TaSn2S3Se3, 2D sheet by PBE (remark: doubtful) -> work function 5.43 eV
CsCl-type LuIr, Sc_Lu, dopant: Sc, 25% by r2SCAN -> lattice constant a 3.313 Å, mean distance from the doped site to its 8 nearest neighbours 2.869 Å, change in volume per atom -2.589 %